Relaxed structures from a DFT study of one Kr atom in organosilicate glass (SiCOH) with one methyl group to each Si (modelled as Si22C22O33H66)

They can include metastable forms, forms that only their symmetry keeps from distorting, and reference structures, such as a clean host or a free molecule. Many lattices were held, and may come from another functional. Learned potentials proposed many of the starting structures, and made any amorphous part.

A cell of the film with one added Kr (22 C, 66 H, 1 Kr, 33 O and 22 Si atoms), relaxed in r2SCAN+rVV10:
144
Lattice="11.7805 -0.0868 0.4694 -0.0951 12.0112 -0.5051 0.4679 -0.5009 11.1745" pbc="T T T"
O 1.002 5.595 0.214
O 10.808 7.219 0.216
O 0.881 10.727 0.273
H 9.861 3.34 0.535
C 10.526 0.25 0.572
H 10.982 1.244 0.568
H 7.85 9.508 0.573
Si 2.468 10.805 0.642
Si 2.519 5.681 0.818
H 2.737 1.226 0.883
H 9.311 4.975 0.914
H 5.517 8.838 0.986
C 8.692 8.978 1.028
O 2.812 7.237 1.15
H 7.198 11.735 1.056
O 6.989 2.752 1.172
C 9.549 4 1.353
H 4.208 0.529 1.533
H 10.196 0.04 1.595
C 3.116 0.489 1.598
H 8.283 8.127 1.583
H 9.166 9.657 1.74
H 5.648 7.333 1.903
C 5.262 8.359 1.938
O 2.751 9.777 1.869
H 10.417 4.14 1.999
H 0.772 1.559 2.094
H 2.595 3.563 2.093
Si 3.429 8.326 2.202
Si 8.098 3.292 2.255
C 2.741 4.625 2.313
H 6.002 0.533 2.441
H 6.371 10.892 2.387
C 6.846 -0.153 2.553
H 2.821 0.789 2.607
H 3.775 4.74 2.662
H 5.791 8.885 2.739
C 0.174 2.099 2.83
H 0.47 3.151 2.815
H 6.979 5.413 2.873
H 10.906 1.957 2.997
H 11.228 9.165 2.99
O 8.589 2.002 3.143
H 2.072 4.903 3.134
C 7.232 4.477 3.386
O 9.228 11.615 3.447
Si 8.047 0.587 3.725
H 6.3 4.023 3.741
H 9.758 8.56 3.775
C 2.995 7.854 3.938
C 10.655 9.168 3.924
H 1.912 7.749 4.067
H 3.409 11.132 4.126
H 3.46 6.9 4.204
H 7.831 4.72 4.269
Kr 10.733 5.67 4.34
H 4.702 0.409 4.46
Si 0.316 1.399 4.516
Si 10.268 10.879 4.465
H 3.35 8.601 4.657
H 11.262 8.681 4.695
O 11.744 -0.282 5.014
H 4.021 4.793 5.037
H 7.524 8.79 4.953
O 1.81 1.573 5.12
C 4.087 -0.133 5.184
O 7.312 0.837 5.157
H 6.696 10.305 5.345
H 1.369 9.823 5.377
H 4.664 11.357 5.369
H 1.014 4.543 5.509
H 5.523 5.445 5.716
C 7.181 9.424 5.78
O 11.021 2.084 5.921
C 4.556 5 5.969
O 9.6 10.893 5.962
Si 2.964 0.993 6.109
H 7.857 6.509 6.312
H 6.427 8.86 6.337
C 1.048 9.656 6.41
O 6.29 2.888 6.477
C 1.248 4.859 6.529
H 3.979 5.735 6.534
H 1.808 5.797 6.471
Si 7.225 1.579 6.583
H 1.166 8.593 6.638
O 3.724 2.301 6.691
Si 8.607 9.942 6.837
Si 4.833 3.456 6.935
H 11.761 9.799 6.937
H 1.9 4.093 6.961
O 8.673 2.024 7.1
Si 10.248 2.308 7.325
H 8.295 5.143 7.344
C 8.048 6.208 7.348
O 9.476 8.672 7.344
O 2.285 0.202 7.361
O 6.544 0.56 7.65
Si 1.977 10.754 7.553
O 10.381 3.888 7.686
O 10.878 6.472 7.7
H 5.235 7.795 7.828
H 7.124 6.34 7.916
O 3.437 10.114 7.91
Si 11.513 4.999 8.011
Si 9.451 7.196 8.029
O 8.106 10.782 8.147
H 10.791 0.209 8.466
O 4.825 3.799 8.522
H 1.41 7.633 8.569
C 10.896 1.274 8.69
H 11.952 1.474 8.898
H 7.495 3.736 8.865
H 2.736 6.508 8.941
C 5.337 8.167 8.851
O 1.165 11.009 8.937
Si 6.989 -0.208 9.013
H 6.406 8.239 9.085
Si 4.519 9.806 9.085
O 5.626 10.998 9.079
H 1.968 2.96 9.258
H 2.817 1.416 9.426
C 1.913 7.089 9.375
H 4.904 7.416 9.519
H 10.324 1.481 9.6
O 11.862 4.863 9.602
O 9.363 7.374 9.646
C 2.687 2.405 9.871
C 7.824 3.704 9.906
H 8.916 3.666 9.909
Si 4.274 3.33 9.982
O 7.492 0.853 10.122
H 2.344 7.821 10.062
Si 0.72 5.972 10.235
O 11.249 9.116 10.317
H 7.52 4.65 10.371
O 3.793 9.809 10.528
O 5.417 2.409 10.691
Si 12.082 10.463 10.702
Si 7.042 2.286 10.781
H 2.224 2.286 10.857
O 4.053 4.697 10.851
Si 10.295 7.918 10.874
H 10.112 -0.23 11.098

A cell of the film with one added Kr (22 C, 66 H, 1 Kr, 33 O and 22 Si atoms), relaxed in r2SCAN+rVV10:
144
Lattice="11.7805 -0.0868 0.4694 -0.0951 12.0112 -0.5051 0.4679 -0.5009 11.1745" pbc="T T T"
O 0.988 5.618 0.209
O 10.784 7.228 0.199
O 0.875 10.704 0.268
H 9.864 3.364 0.545
H 7.856 9.57 0.541
C 10.529 0.256 0.593
H 10.992 1.247 0.584
Si 2.463 10.799 0.632
H 2.7 1.219 0.843
Si 2.504 5.7 0.816
H 9.282 4.99 0.914
C 8.666 9 1.007
O 6.982 2.744 1.149
H 5.54 8.802 1.075
H 7.145 11.741 1.054
O 2.801 7.254 1.155
C 9.53 4.02 1.357
H 4.185 0.549 1.488
H 8.21 8.155 1.534
H 10.205 0.049 1.618
C 3.095 0.495 1.562
H 9.146 9.648 1.742
O 2.757 9.792 1.873
H 10.386 4.174 2.016
H 5.622 7.314 2.025
C 5.246 8.344 2.025
H 0.789 1.643 2.11
H 2.572 3.58 2.091
Si 8.08 3.285 2.24
Si 3.405 8.333 2.226
C 2.719 4.642 2.31
H 6.338 10.897 2.398
H 5.963 0.536 2.461
C 6.809 -0.149 2.558
H 2.803 0.802 2.57
H 3.753 4.755 2.662
C 0.158 2.144 2.845
H 5.748 8.881 2.837
H 0.421 3.205 2.862
H 6.949 5.392 2.89
H 10.899 1.976 2.988
H 11.249 9.175 2.982
O 8.588 1.989 3.109
H 2.05 4.92 3.131
C 7.185 4.441 3.382
O 9.201 11.604 3.435
Si 8.029 0.589 3.712
H 6.241 3.977 3.69
H 9.763 8.565 3.732
C 2.92 7.864 3.949
C 10.655 9.172 3.904
H 1.834 7.759 4.052
H 3.391 11.157 4.128
H 3.379 6.909 4.228
H 7.754 4.655 4.291
Kr 10.57 5.669 4.408
Si 10.255 10.88 4.447
H 4.671 0.445 4.457
Si 0.29 1.414 4.519
H 3.258 8.611 4.676
H 11.245 8.682 4.685
H 7.53 8.819 4.901
O 11.725 -0.269 4.987
H 3.994 4.8 5.03
O 7.306 0.863 5.145
O 1.778 1.587 5.134
C 4.067 -0.105 5.185
H 6.678 10.314 5.319
H 1.317 9.854 5.383
H 4.653 11.391 5.363
H 0.956 4.589 5.474
H 5.495 5.462 5.705
C 7.171 9.43 5.738
O 10.983 2.076 5.928
O 9.592 10.889 5.946
C 4.529 5.013 5.96
Si 2.94 1.011 6.116
H 7.783 6.538 6.332
H 6.421 8.844 6.278
C 1.019 9.671 6.419
O 6.262 2.899 6.475
C 1.213 4.872 6.498
H 3.949 5.748 6.523
H 1.781 5.806 6.455
Si 7.2 1.591 6.576
H 1.16 8.607 6.634
O 3.693 2.324 6.698
Si 8.587 9.944 6.813
Si 4.809 3.475 6.934
H 1.863 4.088 6.896
H 11.729 9.794 6.969
O 8.64 2.035 7.115
Si 10.219 2.308 7.335
H 8.292 5.144 7.292
C 8.02 6.201 7.348
O 9.444 8.668 7.325
O 2.27 0.216 7.37
O 6.51 0.561 7.627
Si 1.956 10.767 7.557
O 10.362 3.888 7.691
O 10.851 6.476 7.703
H 5.215 7.809 7.787
O 3.414 10.12 7.907
Si 11.493 5.004 8.005
H 7.112 6.285 7.952
Si 9.421 7.198 8.022
O 8.078 10.786 8.117
H 10.766 0.209 8.477
O 4.808 3.826 8.52
H 1.391 7.649 8.561
C 10.867 1.275 8.701
C 5.33 8.175 8.812
H 11.922 1.479 8.909
H 7.483 3.762 8.859
H 2.714 6.519 8.923
O 1.154 11.025 8.946
Si 6.963 -0.203 8.99
H 6.402 8.253 9.029
Si 4.504 9.805 9.072
O 5.606 11.003 9.067
H 1.956 2.983 9.243
H 2.796 1.438 9.431
C 1.895 7.102 9.363
H 4.914 7.415 9.482
H 10.294 1.48 9.611
O 11.858 4.869 9.592
O 9.334 7.39 9.636
C 2.668 2.431 9.867
C 7.811 3.716 9.9
H 8.903 3.673 9.903
Si 4.259 3.351 9.979
H 2.334 7.831 10.048
O 7.47 0.862 10.093
Si 0.705 5.986 10.225
O 11.231 9.127 10.307
H 7.512 4.658 10.377
O 3.79 9.792 10.522
O 5.402 2.424 10.679
Si 12.072 10.464 10.707
Si 7.027 2.292 10.762
H 2.198 2.323 10.851
O 4.042 4.715 10.852
Si 10.273 7.93 10.861
H 10.11 -0.217 11.125

A cell of the film with one added Kr (22 C, 66 H, 1 Kr, 33 O and 22 Si atoms), relaxed in r2SCAN+rVV10:
144
Lattice="11.7805 -0.0868 0.4694 -0.0951 12.0112 -0.5051 0.4679 -0.5009 11.1745" pbc="T T T"
O 1.077 5.649 0.094
O 0.797 11.008 0.22
Kr 6.28 6.767 0.296
C 10.324 0.307 0.437
H 10.698 1.334 0.395
Si 2.624 5.607 0.623
Si 2.354 10.795 0.638
H 7.939 9.471 0.692
O 3.106 7.108 1.018
H 7.34 11.768 1.023
C 8.853 9.007 1.077
H 3.308 1.082 1.176
O 7.337 2.74 1.221
H 10.33 3.661 1.236
H 9.406 5.16 1.353
H 10 0.109 1.464
H 8.558 8.162 1.706
O 2.372 9.555 1.684
H 9.358 9.742 1.707
H 2.664 3.41 1.763
C 3.221 0.266 1.901
C 9.693 4.254 1.899
H 0.771 1.342 1.961
C 2.827 4.453 2.049
H 5.389 8.982 2.072
H 4.238 -0.018 2.187
Si 3.051 8.185 2.25
H 6.133 0.609 2.339
H 6.419 10.946 2.308
H 3.859 4.529 2.416
C 6.942 -0.109 2.495
Si 8.193 3.339 2.478
H 0.502 2.992 2.56
C 0.187 1.949 2.654
H 2.718 0.638 2.795
H 10.919 1.808 2.827
H 10.308 4.569 2.75
H 2.153 4.678 2.88
H 6.844 5.348 2.939
C 4.764 8.547 2.858
H 11.293 9.074 3.103
H 1.058 7.092 3.232
H 5.258 7.634 3.212
O 8.633 2.032 3.368
O 9.29 11.565 3.4
C 7.091 4.432 3.487
C 2.015 7.472 3.604
H 6.157 3.918 3.737
H 4.735 9.253 3.696
Si 8.103 0.546 3.754
H 9.76 8.536 3.813
C 10.669 9.115 4.003
H 2.55 6.641 4.076
H 3.467 11.161 4.264
Si 0.315 1.39 4.393
H 7.571 4.712 4.432
H 1.803 8.205 4.385
H 4.758 0.435 4.542
Si 10.288 10.85 4.475
H 11.21 8.624 4.816
H 7.493 8.892 4.846
O 11.753 -0.289 5.04
O 1.814 1.619 4.971
H 4.143 4.993 5.048
O 7.348 0.621 5.199
H 0.791 5.016 5.21
C 4.112 -0.049 5.278
H 1.291 9.97 5.365
H 6.577 10.302 5.381
H 4.652 11.51 5.541
O 11.025 2.155 5.733
C 7.134 9.429 5.733
H 5.577 5.597 5.898
O 9.562 10.904 5.943
C 4.614 5.095 6.03
Si 2.914 1.111 6.054
O 6.202 2.778 6.168
C 1.173 5.046 6.237
H 1.818 5.925 6.324
H 6.442 8.767 6.261
H 1.779 4.149 6.395
H 7.715 6.53 6.428
C 1.056 9.738 6.408
Si 7.227 1.575 6.494
O 3.615 2.458 6.63
H 3.979 5.734 6.649
H 1.337 8.701 6.608
Si 4.878 3.457 6.829
Si 8.55 9.954 6.797
O 8.656 2.183 6.888
H 11.751 9.723 6.995
Si 10.248 2.371 7.139
O 2.158 0.359 7.282
O 9.413 8.684 7.306
H 8.254 5.159 7.402
C 7.985 6.218 7.443
Si 1.908 10.929 7.518
O 10.442 3.927 7.554
O 6.601 0.716 7.723
O 10.831 6.524 7.665
H 5.038 7.98 7.723
Si 11.542 5.069 7.871
O 3.392 10.375 7.905
Si 9.411 7.232 8.034
H 10.987 0.231 8.064
H 7.099 6.321 8.076
O 8.039 10.78 8.112
O 5.128 3.643 8.421
C 10.846 1.242 8.454
H 1.47 7.755 8.516
C 5.249 8.34 8.735
H 2.8 6.608 8.809
H 11.799 1.576 8.874
H 8.154 3.591 8.897
H 6.335 8.41 8.855
O 1.059 11.186 8.872
Si 7.007 -0.144 9.042
Si 4.456 9.974 9.067
O 5.592 11.144 9.111
H 2.417 2.33 9.163
H 10.116 1.182 9.264
C 1.985 7.167 9.282
O 11.996 4.901 9.434
H 4.887 7.583 9.437
H 3.569 1.041 9.526
O 9.368 7.463 9.644
C 3.207 2.02 9.853
Si 4.571 3.254 9.898
C 8.449 3.519 9.946
H 9.501 3.221 9.979
H 2.429 7.86 10.002
Si 0.805 6.01 10.098
O 7.609 0.82 10.187
O 11.297 9.175 10.274
H 8.39 4.521 10.374
O 3.705 9.918 10.498
O 4.044 4.641 10.564
Si 11.993 10.606 10.631
H 2.751 1.899 10.842
Si 7.396 2.312 10.837
O 5.815 2.684 10.771
Si 10.362 7.964 10.838
H 9.921 -0.272 10.954
O 11.345 6.73 11.255

A cell of the film with one added Kr (22 C, 66 H, 1 Kr, 33 O and 22 Si atoms), relaxed in r2SCAN+rVV10:
144
Lattice="11.7805 -0.0868 0.4694 -0.0951 12.0112 -0.5051 0.4679 -0.5009 11.1745" pbc="T T T"
O 1.119 5.581 -0.17
O 0.812 10.724 0.273
C 10.416 0.159 0.534
H 10.882 1.147 0.58
H 10.335 3.225 0.749
Si 2.461 5.675 0.741
Si 2.39 10.792 0.677
H 5.427 9.087 0.804
H 7.873 9.129 0.776
H 9.631 4.84 0.877
O 2.808 7.228 1.032
H 2.857 1.232 1.103
C 8.793 8.626 1.089
H 7.387 11.578 1.147
O 7.283 2.809 1.223
C 9.893 3.941 1.448
H 10.041 -0.079 1.536
H 5.677 7.465 1.46
H 8.507 7.715 1.624
C 5.26 8.454 1.683
H 4.181 0.326 1.813
C 3.089 0.406 1.777
H 9.311 9.286 1.787
O 2.656 9.708 1.858
H 0.827 1.456 2.134
Si 3.456 8.302 2.081
H 2.13 3.717 2.208
H 10.672 4.241 2.154
H 6.184 0.59 2.258
Si 8.386 3.319 2.323
C 2.145 4.802 2.324
H 5.832 8.874 2.517
H 6.342 10.992 2.458
C 6.941 -0.138 2.558
H 1.171 5.119 2.711
H 2.742 0.653 2.782
C 0.131 1.922 2.832
H 0.279 3.002 2.808
H 7.164 5.422 2.832
H 10.896 1.637 2.962
H 2.891 5.045 3.082
H 11.185 9.043 3.163
O 8.696 2.014 3.266
Kr 4.785 2.902 3.355
C 7.741 4.687 3.407
O 9.234 11.579 3.52
Si 8.09 0.599 3.786
C 3.2 7.8 3.844
H 8.596 5.213 3.85
H 9.682 8.493 3.931
H 2.149 7.57 4.05
H 3.802 6.926 4.114
C 10.59 9.083 4.083
H 7.116 4.327 4.229
H 3.387 11.111 4.264
Si 0.29 1.306 4.544
H 3.499 8.618 4.51
Si 10.246 10.829 4.558
O 11.661 11.628 4.593
H 4.748 0.329 4.668
H 0.345 5.034 4.849
H 11.169 8.605 4.879
H 7.439 8.95 4.895
O 1.783 1.551 5.133
O 7.295 0.85 5.192
H 4.002 4.938 5.319
C 4.055 -0.167 5.35
H 1.321 9.899 5.353
H 6.606 10.438 5.367
H 4.548 11.306 5.595
H 1.598 5.899 5.748
H 1.518 4.126 5.81
C 0.919 5.042 5.782
C 7.088 9.535 5.755
O 10.97 1.992 5.918
O 9.555 10.928 6.039
Si 2.894 0.996 6.186
C 4.386 5.047 6.336
H 5.294 5.658 6.297
H 7.692 6.494 6.281
H 6.33 8.937 6.271
C 1.174 9.561 6.384
O 6.181 2.883 6.482
H 1.593 8.556 6.472
Si 7.179 1.618 6.606
O 3.613 2.312 6.802
Si 8.514 9.974 6.85
H 3.636 5.586 6.922
H 11.876 9.404 7.032
O 8.617 2.12 7.094
Si 4.763 3.414 7.097
Si 10.206 2.34 7.303
H 8.204 5.114 7.258
C 7.94 6.174 7.3
O 9.34 8.658 7.285
O 2.14 0.218 7.401
O 10.377 3.935 7.556
O 10.785 6.525 7.594
Si 1.945 10.748 7.566
O 6.55 0.614 7.719
Si 11.524 5.073 7.655
H 7.045 6.279 7.92
H 5.172 7.909 7.867
Si 9.338 7.182 7.956
O 3.454 10.256 7.955
O 8.034 10.761 8.197
H 1.444 7.872 8.46
H 10.707 0.298 8.556
O 0.472 4.981 8.633
C 10.834 1.371 8.725
O 4.896 3.602 8.703
H 2.857 6.846 8.776
H 11.898 1.558 8.9
H 7.566 3.768 8.926
C 5.376 8.314 8.863
O 1.07 10.919 8.918
H 6.46 8.421 8.977
Si 7 -0.148 9.086
Si 4.518 9.929 9.14
C 1.963 7.292 9.227
O 5.604 11.144 9.201
H 2.149 2.666 9.369
H 10.284 1.635 9.632
O 9.245 7.371 9.57
H 5.04 7.57 9.593
H 3.02 1.174 9.742
Si 0.855 5.975 9.869
C 7.904 3.749 9.963
H 8.998 3.753 9.958
H 2.289 7.972 10.016
C 2.829 2.194 10.087
O 7.629 0.883 10.16
Si 4.386 3.174 10.19
O 11.198 9.021 10.339
H 7.57 4.682 10.435
O 3.749 9.872 10.558
Si 12.001 10.39 10.696
Si 10.275 7.755 10.777
O 5.585 2.34 10.906
Si 7.214 2.303 10.871
H 10.035 -0.296 11.02
H 2.299 2.147 11.044
O 11.277 6.491 11.008
O 4.164 4.536 11.063

A cell of the film with one added Kr (22 C, 66 H, 1 Kr, 33 O and 22 Si atoms), relaxed in r2SCAN+rVV10:
144
Lattice="11.7805 -0.0868 0.4694 -0.0951 12.0112 -0.5051 0.4679 -0.5009 11.1745" pbc="T T T"
O 1.051 5.629 0.223
O 10.85 7.236 0.208
O 0.93 10.706 0.288
C 10.588 0.267 0.62
H 11.054 1.256 0.616
H 9.902 3.366 0.551
H 7.891 9.518 0.599
Si 2.517 10.803 0.656
Si 2.568 5.71 0.829
H 2.735 1.224 0.874
H 9.34 4.996 0.933
C 8.734 8.982 1.045
H 5.596 8.811 1.13
H 7.216 11.74 1.073
O 7.032 2.753 1.17
O 2.872 7.262 1.17
C 9.582 4.021 1.37
H 4.235 0.562 1.495
H 10.266 0.056 1.645
C 3.146 0.501 1.585
H 8.327 8.125 1.593
H 9.211 9.653 1.762
O 2.806 9.798 1.899
H 10.445 4.163 2.022
H 0.852 1.652 2.136
H 2.646 3.586 2.095
H 5.681 7.335 2.098
C 5.296 8.362 2.083
Si 8.132 3.294 2.26
C 2.781 4.648 2.321
Si 3.453 8.339 2.256
H 6.39 10.908 2.413
H 6.03 0.548 2.461
C 6.87 -0.142 2.572
H 2.867 0.803 2.598
H 3.81 4.77 2.682
C 0.22 2.151 2.872
H 0.483 3.212 2.895
H 7.029 5.415 2.917
H 5.787 8.912 2.893
H 10.961 1.986 3.014
H 11.273 9.176 3.003
O 8.636 2.001 3.136
H 2.101 4.916 3.136
C 7.244 4.455 3.401
O 9.257 11.616 3.456
Si 8.084 0.596 3.732
H 6.289 4.006 3.698
H 9.803 8.568 3.785
C 10.698 9.177 3.936
C 2.937 7.862 3.968
H 1.848 7.782 4.055
H 3.445 11.159 4.146
H 3.369 6.895 4.245
H 7.809 4.651 4.317
Kr 10.627 5.676 4.403
H 4.721 0.447 4.46
Si 0.347 1.415 4.545
Si 10.305 10.888 4.473
H 3.282 8.595 4.707
H 11.304 8.693 4.709
H 7.581 8.822 4.923
O 11.779 -0.268 5.01
H 4.05 4.812 5.047
C 4.125 -0.101 5.195
O 7.359 0.866 5.166
O 1.832 1.582 5.168
H 6.732 10.32 5.335
H 1.377 9.859 5.403
H 4.719 11.396 5.367
H 1.016 4.626 5.48
H 5.556 5.468 5.714
C 7.223 9.436 5.757
O 11.037 2.077 5.949
C 4.59 5.023 5.974
O 9.64 10.903 5.971
Si 3.005 1.013 6.139
H 6.47 8.854 6.296
H 7.839 6.547 6.352
C 1.058 9.695 6.437
O 6.324 2.909 6.485
C 1.271 4.884 6.511
H 1.851 5.811 6.492
H 4.016 5.76 6.54
Si 7.257 1.599 6.595
O 3.758 2.331 6.709
H 1.154 8.628 6.66
Si 8.636 9.951 6.834
Si 4.871 3.483 6.946
H 1.91 4.083 6.896
H 11.776 9.861 6.97
O 8.697 2.042 7.136
H 8.35 5.153 7.311
O 9.497 8.678 7.346
O 2.355 0.215 7.401
Si 10.275 2.317 7.356
C 8.076 6.21 7.368
O 6.564 0.573 7.647
Si 2.014 10.767 7.581
O 10.419 3.898 7.706
O 10.907 6.485 7.721
H 5.282 7.806 7.825
O 3.459 10.093 7.933
Si 11.551 5.013 8.018
H 7.169 6.293 7.972
Si 9.477 7.207 8.042
O 8.124 10.789 8.14
H 10.811 0.22 8.507
O 4.87 3.831 8.532
H 1.459 7.671 8.584
C 10.924 1.287 8.724
C 5.394 8.177 8.848
H 11.982 1.482 8.924
H 7.541 3.762 8.876
H 2.776 6.528 8.929
Si 7.01 -0.197 9.009
O 1.21 11.033 8.968
H 6.465 8.26 9.066
Si 4.557 9.803 9.097
O 5.644 11.014 9.074
H 2.01 3.001 9.262
H 2.849 1.452 9.434
C 1.963 7.11 9.378
H 4.98 7.418 9.52
H 10.36 1.501 9.637
O 11.923 4.876 9.604
O 9.39 7.398 9.657
C 2.724 2.442 9.877
C 7.868 3.716 9.917
H 8.96 3.672 9.921
Si 4.316 3.359 9.991
O 7.518 0.862 10.118
H 2.408 7.828 10.071
Si 0.77 5.994 10.236
O 11.279 9.141 10.328
H 7.569 4.659 10.393
O 3.848 9.796 10.55
O 5.455 2.431 10.696
Si 12.127 10.473 10.729
Si 7.079 2.296 10.782
H 2.258 2.328 10.863
O 4.101 4.725 10.862
Si 10.331 7.935 10.88
H 10.168 -0.201 11.155

A cell of the film with one added Kr (22 C, 66 H, 1 Kr, 33 O and 22 Si atoms), relaxed in r2SCAN+rVV10:
144
Lattice="11.7805 -0.0868 0.4694 -0.0951 12.0112 -0.5051 0.4679 -0.5009 11.1745" pbc="T T T"
O 1.118 5.812 0.181
O 10.808 7.299 0.225
O 0.947 10.583 0.3
H 9.959 3.364 0.408
Si 2.713 5.796 0.555
H 11.37 1.341 0.729
H 7.634 9.206 0.683
Si 2.499 10.842 0.737
C 10.798 0.411 0.807
H 9.387 4.997 0.777
O 3.195 7.301 0.93
O 6.892 2.983 1.046
H 7.279 11.547 0.988
H 2.414 1.252 1.119
C 8.556 8.805 1.115
C 9.599 4.013 1.211
H 2.892 3.564 1.588
H 8.304 7.883 1.65
C 2.901 0.553 1.808
H 3.974 0.763 1.759
H 8.929 9.533 1.839
H 10.568 0.252 1.865
H 10.426 4.148 1.918
C 3.039 4.598 1.915
O 2.86 9.762 1.887
C 6.795 11.741 1.95
H 5.707 8.498 2.019
Si 8.117 3.342 2.092
H 4.084 4.685 2.236
H 6.028 0.374 2.255
H 0.742 2.142 2.337
Si 3.286 8.236 2.274
H 6.432 10.793 2.357
H 2.561 0.761 2.824
H 2.403 4.761 2.787
O 8.557 1.97 2.879
H 7.061 5.439 2.86
C 5.046 8.227 2.85
H 1.115 7.381 3.033
H 11.184 9.235 2.992
C 0.209 2.472 3.229
H 5.339 7.229 3.197
C 7.488 4.552 3.343
H 0.486 3.513 3.428
H 10.916 2.358 3.477
C 2.08 7.577 3.515
O 9.239 11.698 3.457
Si 8.043 0.604 3.587
H 5.218 8.932 3.669
H 9.731 8.661 3.83
C 10.643 9.254 3.945
H 6.721 4.1 3.975
H 8.3 4.882 4.003
H 2.437 6.643 3.96
H 4.65 11.728 4.013
H 4.394 3.485 4.333
H 1.91 8.282 4.33
H 3.293 10.626 4.272
Si 10.291 10.98 4.475
Si 0.522 1.432 4.711
H 11.264 8.758 4.697
C 3.974 11.322 4.772
O 11.771 -0.184 4.97
O 7.266 0.966 4.975
H 4.982 5.022 4.976
H 7.575 8.896 4.984
O 2.102 1.364 5.084
C 4.33 4.172 5.186
H 3.301 4.521 5.244
H 6.854 10.485 5.285
H 0.927 5.006 5.426
H 1.173 9.882 5.496
H 4.574 10.766 5.5
C 7.253 9.589 5.771
O 9.675 11.002 5.997
Si 3.132 0.645 6.126
Kr 4.226 7.398 6.288
H 6.433 9.111 6.312
Si 7.394 1.653 6.43
O 11.528 2.007 6.429
H 7.676 6.762 6.396
O 6.49 2.99 6.473
C 1.201 4.944 6.485
C 1.067 9.516 6.522
H 1.401 8.476 6.553
O 4.128 1.786 6.69
O 8.916 2.039 6.75
Si 4.883 3.219 6.654
H 1.657 3.964 6.66
H 1.95 5.714 6.69
Si 8.669 10.051 6.865
H 8.302 5.291 7.143
H 11.779 9.437 7.229
C 8.003 6.323 7.345
O 2.301 0.052 7.395
O 9.504 8.754 7.359
O 6.795 0.621 7.52
Si 10.341 2.328 7.469
O 10.838 6.528 7.698
Si 1.989 10.638 7.654
O 10.396 3.93 7.753
Si 11.509 5.079 8.023
H 7.142 6.292 8.017
Si 9.427 7.277 8.038
O 3.45 10.024 8.05
O 4.657 3.907 8.109
O 8.165 10.849 8.204
H 6.192 8.265 8.291
H 1.303 7.863 8.583
H 7.613 3.851 8.702
H 10.663 0.288 8.766
H 2.692 6.797 8.874
O 5.617 11.21 8.931
Si 7.063 -0.086 8.951
C 10.62 1.357 8.994
O 1.143 10.959 9.002
H 1.9 2.99 9.088
H 2.817 1.483 9.25
C 5.605 8.404 9.2
Si 4.614 9.954 9.186
H 11.585 1.641 9.43
C 1.859 7.322 9.354
H 4.997 7.509 9.364
Si 4.241 3.463 9.626
O 11.931 4.985 9.598
H 9.84 1.508 9.741
C 2.683 2.485 9.664
O 9.352 7.445 9.656
C 7.861 3.86 9.768
H 8.948 3.853 9.861
H 6.315 8.477 10.033
O 7.504 1.007 10.056
H 2.279 8.052 10.05
H 7.497 4.812 10.175
Si 0.754 6.13 10.218
O 5.421 2.605 10.362
O 4.045 4.877 10.413
O 11.086 9.265 10.496
Si 7.024 2.469 10.628
O 3.93 10.1 10.636
H 2.309 2.388 10.69
Si 12.11 10.486 10.824
Si 10.222 7.959 10.938
H 10.323 0.05 11.446
